Calculated properties

Crystal; Space group; Case; Theory; Remark; Result
HfSiC2; R3m; -; GGA-PBEsol; doubtful; directionally averaged hole effective mass (harmonic mean) 1.204 m_0
Sc2InN3; Immm; -; GGA-PBE; -; calculated minimum direct band gap 1.629 eV
HfCoNiSi2; I-4m2; +2.4% shear deformation between [001] and [110]; MACE-MPA-0 (machine-learned potential); -; "energy relative to the unstrained structure 2.381 meV atom⁻¹; shear stress σ_s 2.335 GPa"
Sr2TiMnSe6; Fm-3m; -; GGA-PBE; -; magnetic moment 0.37 Bohr magnetons per atom
PtCoCuAl; P4mm; fixed TiCoCuAl cell; r²SCAN; -; "DOS near E_F (about ±0.2 eV) 0.644 states/eV per atom; average v_F 3.409 10⁵ m/s; spin polarization near E_F -44.77 %; largest single-site spin moment (m_max) 1.404 μ_B"
CsRbSn2Br6; P4/mmm; +3% biaxial strain in the (100) plane, other dimensions held; GGA-PBEsol; -; calculated minimum direct band gap 0.640 eV
MnFeNi6; P4/mmm; -; PET-OMat-S (machine-learned potential); without LO-TO splitting; highest phonon wavenumber at q = 0 (without LO–TO splitting) 286 cm⁻¹
PbSrFeBiO6; F-43m; at p = 9 GPa; r²SCAN; "not the ground state; doubtful"; average volume per atom 12.8 A^3/atom
Pb2LaTaO6; C2/m; fixed Ba2LaTaO6 cell; GGA-PBE; -; directionally averaged hole effective mass (harmonic mean) 0.885 m_0
ordered Ga0.5Al0.5N; P3m1; -; PW91; -; average volume per atom 11.3 A^3/atom
CaMgAsI; Pmm2; +2% (001) biaxial strain; PET-OMat-S+D3(BJ) (machine-learned potential); -; "energy relative to the unstrained structure 2.451 meV atom⁻¹; mean in-plane stress σ_∥ (positive = tensile) 0.557 GPa"
Si; Ia-3; +3% biaxial strain in the (001) plane, other dimensions held; SCC-DFTB (tight binding); -; lowest ω_opt(Γ) (< 0 if imaginary) 175.5 cm⁻¹
gamma-magnesium hydride; -; -; vdW-DF-cx; -; average electron effective mass 0.52 m_0
CeRuPO; P4/nmm; at p = 20 GPa; LDA; -; largest single-site spin moment (m_max) 0.001 μ_B
BiAl3O6; Cm; -; LDA; doubtful: it includes the strain energy of another functional's geometry; E_f -2.74 eV atom⁻¹
RbNaO; P4/nmm; -; GGA-PBEsol; -; "ρ_calc 3.072 g cm⁻³; mean nearest-neighbor separation 2.342 Å; a 4.576 Å; c-axis lattice parameter 6.424 Å; mean radius of the first coordination shell around the sodium site 2.135 Å"